Calculated properties

Q: What does HSE06 on r2SCAN geometries give for an O atom (bonded to 1 Ga and 2 Zn; 2.82 Å from the defect) at interstitial H (charge -1; as H on metal; nearest metals In at 1.8 Å, Zn at 2.0 Å, Ga at 2.9 Å, Ga at 3.0 Å and Ga at 3.2 Å) in amorphous InGaZnO4 (remark: such values missed their lab check; a learned potential made the glass; usually not the lowest form at this charge; includes a lasting rearrangement of the glass)?
A: The ¹⁷O NMR quadrupolar coupling parameter C_Q is 3.80 MHz.